| Compound | System | Theory | Remark | Shift of the vacuum level from the unmodified surface (against the potential deep in the slab) [eV] |
|---|---|---|---|---|
| F-for-OH exchanged Si(111) (0.9 per nm²) starting from one OH on every top Si | 1.15 nm² cell | r2SCAN+rVV10 | this method missed its lab check on level shifts | 0.21 |
| initially bare 4H-SiC(11-20), after adsorbing 3.7 HF per nm² | 1.07 nm² cell | rev-vdW-DF2//r2SCAN+rVV10 | r2SCAN+rVV10 missed its lab check on level shifts | 0.10 |
| initially bare a-Al2O3 with 9.9 HBr adsorbed per nm² | 1.11 nm² cell | RPBE//r2SCAN+rVV10 | a rebuilt layer, which a real surface needn't reach; one patch of a glass that a learned potential made | 1.74 |
| initially bare α-MoO3(010), after adsorbing 0.8 HCl per nm² | 1.29 nm² cell | HSE06//r2SCAN+rVV10 | the slab may be too thin | 0.03 |
| initially bare m-WO3(001) after substitution of 0.9 O/nm² by 2 Cl per O removed | 1.08 nm² cell | rev-vdW-DF2//r2SCAN+rVV10 | - | 0.26 |
| initially bare tetragonal SrTiO3(001), SrO-ended, after replacing 5.0 O per nm² by 2 Br each | 1.21 nm² cell | RPBE//r2SCAN+rVV10 | a rebuilt layer, which a real surface needn't reach | 2.25 |
| GaN(0001) surface precovered with 3/4 ML NH2 and 1/4 ML NH3 atop Ga, with 7.6 HCl per nm² then adsorbed | 1.05 nm² cell | HSE06//r2SCAN+rVV10 | a rebuilt layer, which a real surface needn't reach; the polar slab has an unscreened field | 0.56 |
| hydroxylated rutile SnO2(110) with 4.7 terminal and 4.7 bridging OH per nm², 0.8 OH per nm² of which were then replaced by Br | 1.29 nm² cell | r2SCAN+rVV10 | sensitive to the slab's thickness | 0.18 |